Computed values

| Compound | Symmetry | Case | Functional | Remark | Result |
|---|---|---|---|---|---|
| Li3AuCl4 | P-1 | - | r2SCAN | - | volume per atom 19.6 Å3/atom |
| lithium platinum oxide LiPt3O4 | P-43n | no spin | r2SCAN | - | formation energy -0.93 eV/atom |
| nickel palladium germanide NiPdGe2 | Pmn21 | - | r2SCAN | - | modulus of rigidity 56 GPa; Young's modulus E 148 GPa |
| B12O17Cl2 | C2 | - | r²SCAN+rVV10 | - | modulus of rigidity 26.9 GPa; Young's modulus E 66.8 GPa |
| Cs2SiF6 | P-3m1 | - | DD-r²SCANH with spin-orbit coupling | - | calculated band-gap energy 13.13 eV |
| barium lutetium oxide Ba3Lu2O6 | R-3c | - | PBEsol | - | volume per atom 16.9 Å3/atom |
| Cs3RhTl4 intermetallic | Cccm | - | r2SCAN | - | calculated band-gap energy 0.00 eV |
| potassium europium gold silicide KEuAu5Si3 | P4mm | - | r2SCAN | - | total magnetic moment per atom 0.00 μB per atom |
| lithium cobalt fluoride Li2Co3F12 | P1 | - | r²SCAN+U | the magnetic order is undecided | total magnetic moment per atom 0.06 μB per atom |
| K2BeICl3 | P21 | - | r2SCAN | - | volume per atom 31.2 Å3/atom |
| cesium beryllium tantalum oxide CsBeTaO4 | F-43m | - | r2SCAN | - | formation energy -2.84 eV/atom |
| K3AuCl2 | I4/mmm | - | r²SCAN+rVV10 | - | K_0 18 GPa |